| Crystal | Space group | Method | Lowest dynamically stable temperature from SCPH with a PBEsol-corrected potential [K] | Static-limit frequency of the softest cell-doubling zone-boundary mode at 300 K from SCPH with a PBEsol-corrected interatomic potential [cm⁻¹] | Static SCPH frequency of the lowest Γ-point optical mode at 300 K with a PBEsol-corrected potential [cm⁻¹] | Static frequency of the softest superlattice mode at 300 K from SCPH using an interatomic potential corrected to PBEsol [cm⁻¹] | V(300 K) from SCPH with a PBEsol-corrected MLIP [Å3/atom] | SCPH anharmonicity score at 300 K for the structure relaxed by a PBEsol-corrected machine-learned interatomic potential |
|---|---|---|---|---|---|---|---|---|
| cubic tripotassium hexafluorocobaltate | Fm3̄m, #225 | self-consistent phonons (a learned potential corrected by PBEsol, on DFT's structure as the potential relaxed it when warm) | 740 | -40 | -39 | -40 | 16.02 | 0.37 |